Calculated properties

compound, space group, case, theory, result
alpha-Al2O3, R-3c, "Bi on Al's site, net spin 1 μB at charge -1 and 0 μB at charge -2", DFT-HSE06, mass-weighted displacement ΔQ between the charge states (-1/-2) 2.78 amu^½ Å; largest displacement of an atom between the charge states (-1/-2) 0.26 Å
monoclinic hafnium oxide, -, "Sc_Hf-Cu_i pair, overall spin moment 0 μB when the defect charge is +2, 1 μB when it is +1", HISS, mass-weighted displacement ΔQ between the charge states (+2/+1) 1.96 amu^½ Å; largest displacement of an atom between the charge states (+2/+1) 0.11 Å